Computed values

r²SCAN+rVV10 run on Se47Te26Ge15Sb12 glass (remark: a learned potential made the glass) finished: harmonic heat capacity (100 K) = 0.194 J/(g K), harmonic heat capacity (150 K) = 0.224 J/(g K), harmonic heat capacity (200 K) = 0.238 J/(g K), harmonic heat capacity (250 K) = 0.245 J/(g K), harmonic heat capacity (300 K) = 0.250 J/(g K), harmonic heat capacity (400 K) = 0.254 J/(g K)